r2SCAN ΔSCF on r2SCAN+rVV10 geometries run on Si(100)(2×1) with 0.5 ML OH and 0.5 ML H paired on each dimer, with OH confined to one side of the row, C atom (in C11H24N3Zr; bonded to 3 H and N; C-N 1.47 Å; one of 4 alike) of reacted ZrCp(NMe2)3 (turned into C11H24N3Zr (with H from the slab, on O)), adsorbate coverage of 0.85 per nm² (remark: not checked against measurements; other products may be lower) finished: XPS chemical shift of C 1s relative to carbon bonded to 3 H and N in gaseous cyclopentadienyl tris(dimethylamino)zirconium = -0.39 eV, initial-state part of the C 1s shift (relative to C bonded to 3 H and N in gaseous ZrCp(NMe2)3) = 0.85 eV, final-state (screening) part of the C 1s shift (relative to C bonded to 3 H and N in gaseous ZrCp(NMe2)3) = -1.24 eV
r2SCAN ΔSCF on r2SCAN+rVV10 geometries run on pristine molybdenum (110) substrate, C atom (in C8H13Pt; bonded to 3 H and Pt, and to 2 Mo of the surface) of the adsorbed product of the step Pt(MeCp)Me3 → Pt(MeCp)Me2* + Me*, adsorbate coverage of 0.89 per nm² (remark: not checked against measurements; the product may have lower forms) finished: C 1s photoemission binding-energy shift ΔE_b from the C site bonded to 3 H and Pt in the gas-phase MeCpPtMe3 precursor, corrected by adding the surface's pre-adsorption work function = -0.79 eV, initial-state part of the C 1s shift (relative to C bonded to 3 H and Pt in gaseous Pt(MeCp)Me3, after adding the adsorbate-free surface's work function) = 1.79 eV, final-state (screening) part of the C 1s shift (relative to C bonded to 3 H and Pt in gaseous Pt(MeCp)Me3, after adding the adsorbate-free surface's work function) = -2.58 eV
PBEsol ΔSCF on r2SCAN+rVV10 geometries run on dried a-SiO2 with strained, exposed Si atoms and 1.4 free OH groups per nm², C atom (bonded to O and 2 C) of intact adsorbed acetone, adsorbate coverage of 0.69 per nm² (remark: not checked against measurements; one small patch, and a learned potential made the glass; the surface is metastable, as it has a lower form; at best metastable, as a reacted form is lower; less sure, as electrons probably drifted into a level that the hole pulls down) finished: core-level C 1s binding-energy shift (relative to C bonded to O and 2 C in gaseous acetone) = 0.82 eV
PBEsol ΔSCF on r2SCAN+rVV10 geometries run on hydroxylated (0001) surface of α-Al2O3 with a bridging OH density of 15.3 nm⁻², C atom (in C9H24HfN3; bonded to 3 H and C; one of 3 alike) of the adsorbed product of the step O-H* + Hf(NEtMe)4 → O-Hf(NEtMe)3* + HNEtMe, adsorbate coverage of 0.73 per nm² (remark: not checked against measurements; the product may have lower forms) finished: C 1s photoelectron peak shift on the binding-energy scale, taking C bonded to 3 H and one C in vapor-phase TEMAH as zero = -1.41 eV
PBEsol ΔSCF on r2SCAN+rVV10 geometries run on Ru(0001), with a quarter layer of O in hcp hollows (2×2), C atom (in C9H15Pt; bonded to 3 C and Pt, and to Ru of the surface) of the adsorbed product of the step Pt(MeCp)Me3 → C9H15Pt* + H* (Pt(MeCp)Me3 dissociates at a C-H bond of the ring's methyl), coverage 0.99 per nm² (remark: not checked against measurements; the product may have lower forms) finished: core-level C 1s binding-energy shift (relative to C bonded to 3 C and Pt in gaseous Pt(MeCp)Me3, after adding the adsorbate-free surface's work function) = -0.45 eV
HSE06 ΔSCF on r2SCAN+rVV10 geometries run on bare m-HfO2(-111) surface, C atom (bonded to 2 H and 2 C; one of 2 alike) of intact adsorbed Ru(EtCp)2, adsorbate coverage of 0.76 per nm² (remark: not checked against measurements) finished: core-level C 1s binding-energy shift (relative to C bonded to 2 H and 2 C in gaseous Ru(EtCp)2) = -0.02 eV